DFT results

DFT (LDA) predicts that a 4-layer GaS stack with AbbA BaaB AbbA BaaB stacking (sites lettered from the bottom, anions in capitals) (remark: not checked against measurements) has a mean on-site electrostatic potential of layer 2 with respect to that of layer 1 (layers labeled from the bottom) of 6.2 mV, a mean on-site electrostatic potential of layer 3 with respect to that of layer 2 (layers labeled from the bottom) of 0.0 mV and a mean on-site electrostatic potential of layer 4 with respect to that of layer 3 (layers labeled from the bottom) of -6.2 mV. rev-vdW-DF2 with spin-orbit coupling predicts that a 6L MoS<sub>2</sub> stack with AbA BcB CaC BcB AbA BcB stacking (sites lettered from the bottom, anions in capitals) (remark: not checked against measurements) has a mean on-site electrostatic potential of layer 2 with respect to that of layer 1 (layers labeled from the bottom) of -53.1 mV, a mean on-site electrostatic potential of layer 3 with respect to that of layer 2 (layers labeled from the bottom) of -61.5 mV, a mean on-site electrostatic potential of layer 4 with respect to that of layer 3 (layers labeled from the bottom) of 61.6 mV, a mean on-site electrostatic potential of layer 5 with respect to that of layer 4 (layers labeled from the bottom) of 62.1 mV and a mean on-site electrostatic potential of layer 6 with respect to that of layer 5 (layers labeled from the bottom) of -70.4 mV. r²SCAN+rVV10 gives a 4-layer stack of GaSe in AbbA BccB CaaC BccB stacking (sites lettered from the bottom, anions in capitals) (remark: not checked against measurements) a mean on-site electrostatic potential of layer 2 with respect to that of layer 1 (layers labeled from the bottom) of -10.8 mV, an areal density of electrons transferred upward from layer 1 to layer 2 of 0.60 ×10¹² cm⁻², a mean on-site electrostatic potential of layer 3 with respect to that of layer 2 (layers labeled from the bottom) of -18.3 mV, an areal density of electrons transferred upward from layer 2 to layer 3 of 0.65 ×10¹² cm⁻², a mean on-site electrostatic potential of layer 4 with respect to that of layer 3 (layers labeled from the bottom) of 11.4 mV and an areal density of electrons transferred upward from layer 3 to layer 4 of -0.61 ×10¹² cm⁻².